Computed values

Within r²SCAN, platinum vanadium sulfide (Pt3V2S8) (space group Pbam, No. 55) is found to have an average QTAIM atomic volume of Pt of 18.0 Å³, an average QTAIM atomic volume of V of 8.6 Å³ and an average QTAIM atomic volume of S of 22.4 Å³.
the Ta-Ru-Rh compound TaRuRh2 (space group P4/mmm, No. 123) was studied in r²SCAN, where its main component Vzz of the EFG tensor at Ta equals 1.35 ×10²¹ V/m², its EFG asymmetry parameter η at the Ta site equals 0.00, its magnitude of e²qQ/h at the Ta site equals 104 MHz, its highest Ta NQR frequency equals 22.2 MHz, its main component Vzz of the EFG tensor at Ru equals -1.88 ×10²¹ V/m² and its EFG asymmetry parameter η at the Ru site equals 0.00.